Task: estimate the r²SCAN+rVV10 result for the reaction Si2H6(g) → Si2H5* + H* (dissociative adsorption) at two bonded surface atoms (bare Ge and bare Ge) on otherwise H-covered Ge(110) (1.36 nm² cell).
Answer: d(Si–Ge) at the TS (bond formed) 2.84 angstrom, d(H–Ge) at the TS (bond formed) 1.65 angstrom, transition-state interatomic distance of the Si–H bond broken in the reaction 1.79 angstrom and lower bound on the imaginary mode frequency at the first-order saddle point 218 cm-1